[r²SCAN+U] Li4CoFe3(PO4)4 in No. 6: me* (DOS) = 12 m₀, Nc at 300 K = 1.1e+21 per cm³, CB1–CB2 separation within the CBM spin channel = 0.56 eV, separation between the spin-up and spin-down conduction band minima = 0.86 eV, hole DOS mass mdh = 16 m₀, 300 K effective density of valence-band states NV = 1.5e+21 per cm³
[DFT-r2SCAN] Li2SiAs2 in No. 72: me* (DOS) = 0.40 m₀, Nc at 300 K = 6.3e+18 per cm³, energy offset of the second conduction band from the first = 2.14 eV, hole mass = 0.95 m₀, hole DOS mass mdh = 1.4 m₀, 300 K effective density of valence-band states NV = 4.1e+19 per cm³
[r²SCAN+U] CrF3 in No. 167: me* (DOS) = 11 m₀, Nc at 300 K = 8.8e+20 per cm³, CB1–CB2 separation within the CBM spin channel = 0.00 eV, hole mass = 14 m₀, hole DOS mass mdh = 29 m₀, 300 K effective density of valence-band states NV = 3.9e+21 per cm³
[r²SCAN+rVV10] C12H8MnN4S2 in No. 15: me* (DOS) = 6.7 m₀, Nc at 300 K = 4.3e+20 per cm³, CB1–CB2 separation within the CBM spin channel = 0.11 eV, hole DOS mass mdh = 18 m₀, 300 K effective density of valence-band states NV = 1.9e+21 per cm³, VB1–VB2 splitting in the spin channel of the VBM = 0.48 eV
[r²SCAN+rVV10] Na3La2NpTe6 in No. 12: me* (DOS) = 1.2 m₀, Nc at 300 K = 3.5e+19 per cm³, CB1–CB2 separation within the CBM spin channel = 0.00 eV, hole mass = 3.3 m₀, hole DOS mass mdh = 3.0 m₀, 300 K effective density of valence-band states NV = 1.3e+20 per cm³
[r²SCAN+rVV10] RbUBr6 in No. 148: me* (DOS) = 9.6 m₀, Nc at 300 K = 7.4e+20 per cm³, CB1–CB2 separation within the CBM spin channel = 0.00 eV, hole DOS mass mdh = 25 m₀, 300 K effective density of valence-band states NV = 3.2e+21 per cm³, VB1–VB2 splitting in the spin channel of the VBM = 0.44 eV
[r²SCAN+rVV10] PdSBr2 in No. 2: me* (DOS) = 2.3 m₀, Nc at 300 K = 9e+19 per cm³, energy offset of the second conduction band from the first = 0.02 eV, hole mass = 1.5 m₀, hole DOS mass mdh = 3.5 m₀, 300 K effective density of valence-band states NV = 1.6e+20 per cm³
[r²SCAN+rVV10] γ-In2S3: me* (DOS) = 0.71 m₀, Nc at 300 K = 1.5e+19 per cm³, energy offset of the second conduction band from the first = 2.95 eV, hole mass = 0.90 m₀, hole DOS mass mdh = 6.1 m₀, 300 K effective density of valence-band states NV = 3.8e+20 per cm³